First-principles data

With HSE, we obtain for an O atom (bonded to 2 Si at 1.61 to 1.62 Å with an angle of 158°; 3.3 Å from the defect's centre; 0.7 Å into the amorphous SiO2 from the interface) at an N dangling bond (backed by two Si) with O in place of the N (charge 0; 1.9 Å into the amorphous SiO2 from the interface) in a stack of nitrided SiO2 on Si(001) (remark: one small model of the interface) a ground-state IAO charge of O of -0.90 e. Calculations on an O atom (bonded to 1 Ga at 1.89 Å, 1 Zn at 1.90 Å and 2 In at 2.24 to 2.38 Å; 6.4 Å into the amorphous InGaZnO4 from the interface) in a stack of amorphous HfO2 on amorphous InGaZnO4 with HSE (remark: one small model of the interface) yield a ground-state IAO charge of O of -0.92 e. With HSE06 on HSE06+D3(BJ) geometries, we obtain for an O atom (bonded to 4 Al at 1.87 to 2.25 Å; 3.1 Å into the amorphous Al2O3 from the interface) in a stack of single-layer MoS₂ with an amorphous Al₂O₃ overlayer (remark: one small model of the interface) a ground-state IAO charge of O of -0.88 e. With HSE, we obtain for an O atom (bonded to 2 Si at 1.63 Å with an angle of 151°; 0.2 Å into the Si from the Si/SiO2 interface at the channel's lower face) in a stack of HfO2/SiO2 on Si(001) (model 2) (remark: one small model of the interface) a ground-state IAO charge of O of -0.90 e. Calculations on an O atom (bonded to 3 Hf at 1.97 to 2.22 Å; 1.9 Å into the orthorhombic HfO2 from the interface) in a stack of o-HfO₂(100)/a-Al₂O₃ heterostructure with HSE (remark: one small model of the interface) yield a ground-state IAO charge of O of -0.77 e. Calculations on an O atom (bonded to 3 Al at 1.76 to 1.84 Å; 2.2 Å from the defect's centre; 3.6 Å into the amorphous Al2O3 from the interface) at an O vacancy (charge 0; 5.1 Å into the amorphous Al2O3 from the interface) in a stack of a-Al₂O₃ on a-InGaZn₄O₇ with HSE (remark: one small model of the interface) yield a ground-state IAO charge of O of -0.90 e. Calculations on an O atom (bonded to 3 Hf at 2.04 to 2.12 Å; 2.7 Å from the defect's centre; 5.1 Å into the amorphous HfO2 from the interface) at an O vacancy (charge +2; 4.2 Å into the amorphous HfO2 from the interface) in a stack of HfO₂ on (001) silicon with HSE (remark: one small model of the interface; includes a wider rearrangement of the stack; atoms move off their sites; the defect has rebonded away from its first site; not converged with the cell's size) yield a ground-state IAO charge of O of -0.75 e. Calculations on an O atom (bonded to 1 H at 0.97 Å and 2 Hf at 2.12 to 2.15 Å; bonded to the added H; 0.6 Å into the monoclinic HfO2 from the interface) at an O vacancy with added 2 H (charge +2; 0.9 Å into the monoclinic HfO2 from the interface) in a stack of m-HfO₂(001) on a-SiO₂ with HSE (remark: one small model of the interface) yield a ground-state IAO charge of O of -0.75 e.